When Cu on Cu(111) by thermal ALD, Cu(P(CH3)3)Cp/H2 (doses: 10 Pa for 2 s then 100 Pa for 10 s, with 5 s purges) is calculated with a mean-field microkinetic model on rev-vdW-DF2 (worse than guessing on published processes) (remark: this model missed its lab check; the precursor already loosens a ligand as it lands; the model has no sink for the precursor's carbon, so any that stays limits growth; self-limited growth), the net Cu growth per cycle (100 °C) is 0.47 atoms/nm², the net Cu growth per cycle (200 °C) is 3.2 atoms/nm², the net Cu growth per cycle (300 °C) is 3.2 atoms/nm² and the net Cu growth per cycle (400 °C) is 4.4 atoms/nm².